Computed values

| Formula | Symmetry | System | Method | Remark | Result |
|---|---|---|---|---|---|
| grain boundary diffusion of As along the Σ5 (310)[001] symmetric tilt grain boundary in fcc Rh | - | - | PBEsol | the same calculation in r2SCAN missed its lab check | ΔE for moving the solute from its most stable bulk Rh site to the segregation site (negative = downhill) -1.06 eV |
| LiF(100) | - | ligand transfer F* + SiHCl3 → Cl* + SiHFCl2, which hands Cl to a top Li atom (originally bonded to 5 F), 1.18 nm² cell | transition-state theory on RPBE//r²SCAN+rVV10 | r2SCAN+rVV10 missed its lab check on barriers; the saddle may be that of another motion | lg(r/s⁻¹) per free surface site at 150 °C, starting from the gas at a pressure of 1 Torr -13.2; lg(r/s⁻¹) per free surface site at 250 °C, starting from the gas at a pressure of 1 Torr -10.5; lg(r/s⁻¹) per free surface site at 350 °C, starting from the gas at a pressure of 1 Torr -8.6 |
| SiO2(101) (α-cristobalite, 4.9 single silanols/nm²) | - | band of the C-H stretch of CH bonded to two C and Ir (mixed with the antisymmetric C-H stretch of CH2 bonded to two C; 5 modes per cell) at the reacting site after the step O-H* + Ir(EtCp)(cod) → O-Ir(cod)* + EtCpH (cod = 1,5-cyclooctadiene), 1.6 nm² cell | rev-vdW-DF2 | such values missed their lab check in r2SCAN+rVV10; the product may have lower forms | intensity-weighted average harmonic wavenumber 2976 cm-1 |
| beta-silicon nitride | - | V_N-Hf_Si, charge 0, spin 1/2, on the N site with 3 Si at a mean 1.73 Å, about Cs symmetry, nucleus: N with 3 Si at 1.72 to 1.73 Å, 3.82 Å from the atom with the most spin, mean of 2 alike | HSE06 | - | ¹⁴N principal hyperfine coupling constant (smallest in magnitude) 3.55 MHz; intermediate-magnitude principal value of the ¹⁴N hyperfine tensor 3.64 MHz; A(¹⁴N) principal value (largest in magnitude) 6.16 MHz; part of the ¹⁴N hyperfine constant a_iso due to core-electron spin polarization -0.61 MHz |
| InGaZnO4 (IGZO) | P2/m | F_i-W_In, Ga and Zn ordered in rows, charge +1, spin 1/2, on the In site with 6 O at a mean 2.19 Å, about Cs symmetry, nucleus: Ga with 5 O at 1.86 to 2.09 Å, 3.64 Å from the atom with the most spin | PBEsol on HSE06 geometries | sensitive to the k-mesh; the isotropic part lacks core polarization | gallium-69 contact hyperfine constant 40.2 MHz; ⁶⁹Ga anisotropic hyperfine parameter b (A∥ = a + 2b) 0.52 MHz |
| the gas-phase abstraction Sb(N(CH3)2)3 + O → Sb(CH3NCH2)(N(CH3)2)2 + OH | - | - | transition-state theory with Eckart tunneling on ωB97M-V//ωB97X-D3(BJ) | in ωB97M-V at 300 °C it's limited by collisions, so only an upper bound; overstated, as the saddle lies below the reactants; the pair may be trapped as a complex | log10 per-collision reaction probability (HPL, 100 °C) 0.0; log10 per-collision reaction probability (HPL, 200 °C) 0.0; log10 per-collision reaction probability (HPL, 300 °C) 0.0; log10 per-collision reaction probability (HPL, 400 °C) 0.0 |
| amorphous In-Ga-Zn oxide (In:Ga:Zn = 2:1:3) | - | O atom (of a hydroxyl; neighbours In at 2.16 Å (which has 6 O), In at 2.22 Å (5 O), Zn at 2.28 Å (5 O); H at 0.964 Å; 0.96 Å from the defect) at interstitial H (charge +1; as a hydroxyl; nearest metals In at 2.7 Å, In at 2.8 Å, Zn at 2.8 Å, Zn at 2.8 Å and Ga at 3.1 Å) | HSE06 ΔSCF on r²SCAN geometries | a learned potential made the glass; includes a lasting rearrangement of the glass; without the cell's charged background, about 0.2 eV higher per unit of positive charge | ΔBE(O 1s) relative to the O mean in the defect-free film 1.28 eV |
| freestanding ZrO2 membrane with (100) faces and 6 cation layers, derived from the polar oIII polymorph (Pca2_1) | - | polar axis c, 1×2 cell, bare, doped with 2 Ga for Zr and 1 O vacancy per 51 Å² cell, dopants in the second cation layer | PBEsol on r²SCAN+rVV10 geometries | not checked against measurements; includes the doped film's leaving its phase | E_sol per Ga (β-Ga2O3 → monoclinic ZrO2) 0.260 eV per Ga; doping-induced change in the vacuum level difference (dopant-side surface minus opposite surface) -0.02 eV |
| Al7BN8 | Cm | Gd_Al, an ordered alloy, on the 4b site with 4 N neighbours at a mean 1.90 Å | r2SCAN | - | Bader charge on Gd for defect charge state q = +2 1.89 e; Bader charge on Gd for defect charge state q = 0 1.86 e; Bader charge on Gd for defect charge state q = -1 1.68 e; Bader charge on Gd for defect charge state q = -2 1.68 e |
| diffusion of the interstitial F along the (114)[1-10] symmetric tilt grain boundary in C11b MoSi2 | - | - | r2SCAN | not checked against measurements; some host atoms leave their sites in the lowest form | migration activation energy Ea,m parallel to [1-10] 2.02 eV; migration activation energy Ea,m parallel to [22-1] 2.02 eV; lowest-direction migration energy relative to bulk 1.55 eV; migration barrier in the easiest direction minus the bulk's, plus the segregation energy -1.72 eV |
| monoclinic HfO2 | P21/c | Ba on Hf's site next to F on O's site, on the O site with 3 Hf neighbours at a mean 2.08 Å, net spin 1 μB at charge 0 and 0 μB at charge -1 | HISS | one charge is never the lowest (negative U); such values missed their lab check | full width at half maximum of the emission band at 0 K for electron capture at charge 0 0.58 eV |
| vapor-phase ligand metathesis of BBr3 with AlI3 giving BBr2I and AlBrI2 | - | - | ωB97X-D3(BJ) | - | TS entropy at 298 K and 1 bar relative to separated reactants (singlet pathway, step 2 of 2) -172.0 J/(mol K); change in zero-point energy from the free reactants to the transition state of step 2 of 2 on the singlet surface -0.1 kJ mol⁻¹ |